DFT results

Nb6Al2MgC3 (Cc, monoclinic) by hybrid DFT (HSE06) (remark: doubtful: it includes the strain energy of another functional's geometry) => formation energy -0.58 eV/atom